Calculated properties

Calculations on the aqueous reaction Si(NH₂)₂(OH)-OSiH₃ + H₃O⁺ (acid hydrolysis of the Si-O bond, silicon oxynitride cluster model) (3 additional explicit water molecules, 1 M etchant, associative mechanism) with ωB97M-V/SMD//B3LYP-D4 (remark: this method missed its lab check; in ωB97M-V/SMD it lies below a neighboring minimum, so is no barrier from that side) yield a relative Gibbs energy of TS2 (hydrogen transfer, 25 °C, separated reactants as zero) of -7.1 kJ mol⁻¹.
With r²SCAN, we obtain for a Ga atom (bonded to 5 O; 2.67 Å from the defect) at interstitial H (charge -1; as H on metal; nearest metals In at 2.1 Å, In at 2.1 Å, Zn at 2.7 Å, Ga at 2.7 Å and In at 2.7 Å) in InGaZnO₄ with an amorphous structure (remark: not checked against measurements; a learned potential made the glass; usually not the lowest form at this charge; without the cell's charged background, about 0.2 eV higher per unit of positive charge; with the core hole its sign may differ) a Ga 1s binding energy shift in the initial-state approximation, relative to the Ga mean in the pristine film of 0.08 eV and an initial-state Ga 1s core-level binding energy shift relative to the same atom in the defect-free structure of -0.02 eV.